aluminium nitride (P6₃mc, #186), cleavage along a (10-10) plane doped with C at N sites, wurtzite phase, C areal density 1.62 nm⁻² (1 per 4 in-plane primitive cells), neutral supercell, cleavage plane between atomic layers separated by 1.79 Å, mixed Al/N termination on each side, C on the relaxed cleavage surface
functional: r²SCAN
partial charge on carbon from Bader analysis: -2.22 e
d_min(C-Al): 1.873 angstrom
vertical position of C with respect to the outermost host atom (positive outward): 0.10 angstrom
C site moment, m(C): 0.41 Bohr magnetons

interstitial Cl in a stack of amorphous HfO2 between Ru(0001) electrodes, 1.8 Å from the electrode's outer plane at interface 1, 10.5×10¹³ per cm²
functional: HSE
remark: one site in one model; run without spin; only its sign was checked against measurements
ΔΦ_B,n (> 0 when the effective work function increases): 0.05 eV

short-circuited TaN(111)/Hf₀.₅Zr₀.₅O₂(001)/TaN(111) capacitor with a polar Pca2_1 film and Ta-terminated electrodes, 8 cation planes thick, ordered alloy, rock-salt TaN strained to fit the film, abrupt single-domain model, polarization counted from cubic fluorite, with 1/2 N added for each outermost cation at its top interface, polarized away from the top interface, planes counted from the interface that the polarization points away from
functional: r2SCAN+rVV10
remark: not checked against measurements; an electrode reconstructed
mean Bader charge per cation in cation plane 1: 2.53 e
mean Bader charge per cation in cation plane 2: 2.67 e
mean Bader charge per cation in cation plane 3: 2.67 e
mean Bader charge per cation in cation plane 4: 2.67 e
mean Bader charge per cation in cation plane 5: 2.67 e
mean Bader charge per cation in cation plane 6: 2.67 e

β-Ga₂O₃(010), hydroxylated, terminal OH 5.8 nm⁻², bridging OH 5.8 nm⁻², reaction O-Sn(iPr)(NMe2)2* + H2O → O-Sn(iPr)(NMe2)(OH)* + HNMe2 (co-reactant's ligand exchange; following O-H* + Sn(iPr)(NMe2)3 → O-Sn(iPr)(NMe2)2* + HNMe2; the grafted Sn is bonded to one O and two OH of the surface), surface supercell of 1.37 nm²
functional: ωB97M-V//r2SCAN+rVV10
remark: r2SCAN+rVV10 missed its lab check on barriers; a barrierless path may exist; a higher saddle may lie on the way; the barrier may be largely the molecule's release from another site; the reference surface relaxed to a lower form
E_a from the adsorbed state: 1.15 eV
saddle-point energy relative to the separated reactants: 0.15 eV
ΔE‡_rev (adsorbed products): 0.47 eV